Calculated properties

* ordered Ga₀.₂₅In₀.₇₅As (R3m), (112̄0) slab, 10.8 Å thick: DFT (PBE) surface energy 0.43 J/m2
* silver tantalate (R3̄c), (112̄0) slab, 8.2 Å thick: DFT (PBEsol) surface energy 1.14 J/m2
* NbW (Cmme), (010) slab, 4.6 Å thick: WC (remark: doubtful: it includes the strain energy of another functional's geometry) surface energy 2.92 J/m2
* AgAl5 (C2/m), (100) surface, 21.0 Å film: r2SCAN+rVV10 (remark: doubtful: it includes the strain energy of another functional's geometry) surface energy 1.10 J/m2
* ordered InSb₀.₅As₀.₅ (Cm), (010) slab, 13.4 Å thick: DFT (PBEsol) surface energy 0.48 J/m2
* In3GaAlP5 (R3m), (11-20) surface, 4.0 Å film: DFT (PBEsol) surface energy 0.60 J/m2
* Al3As2Sb (P3m1), (11-20) surface, 4.2 Å film: DFT (PBE) surface energy 0.48 J/m2
* AgCuS (Cmcm), (100) surface, 5.8 Å film: DFT-LDA (remark: doubtful: it includes the strain energy of another functional's geometry) surface energy 0.49 J/m2
* GeZrO₄ (Cmmm), (010) slab, 10.0 Å thick: DFT (PBE) (remark: doubtful: it includes the strain energy of another functional's geometry) surface energy 1.12 J/m2
* CaFe₂PAs (I4mm), (100) slab, 7.7 Å thick: DFT-LDA (remark: doubtful) surface energy 2.06 J/m2
* Ni2SeS (P-6m2), (11-20) surface, 7.1 Å film: DFT-LDA (remark: doubtful: it includes the strain energy of another functional's geometry) surface energy 0.78 J/m2
* bcc tantalum, (001) slab, 10.0 Å thick: DFT (PBEsol) (remark: doubtful: it includes the strain energy of another functional's geometry) surface energy 2.74 J/m2; vs expt.: Ta (Im-3m): mean surface energy = 2.5 J/m² (solid at melting point)